formula & system & functional & remark & closest C(ads)–Mo(surf) contact [Å] \\
\hline
adsorbed C atom on CO-precovered Mo(321), CO precoverage 9.0 × 10¹⁴ cm⁻² & 1.11 nm² cell & rev-vdW-DF2 & the surface itself rearranges; the layer has a lower arrangement that the search missed; the search may have missed a lower arrangement of the layer & 2.01 \\